DFT results

compound	system	functional	remark	areal density of contacts from the film's O to the electrode's Ir [per nm²]	shortest length of contacts from the film's O to the electrode's Ir [Å]	mean length of contacts from the film's O to the electrode's Ir [Å]	areal density of contacts from the film's Hf to the electrode's O [per nm²]	shortest length of contacts from the film's Hf to the electrode's O [Å]	mean length of contacts from the film's Hf to the electrode's O [Å]
(001)-oriented polar orthorhombic Hf0.5Zr0.5O2 (space group Pca2_1) between short-circuited oxygen-terminated IrO2(100) electrodes	8 cation planes thick, ordered alloy, rutile IrO2 strained to fit the film, abrupt single-domain model, polarization counted from cubic fluorite, with 1/2 O added for each outermost cation at its top interface, polarized toward the top interface, at the interface that the polarization points toward	r2SCAN+rVV10	not checked against measurements; an electrode reconstructed; the film reconstructed here	8.8	1.85	1.99	5.0	2.11	2.28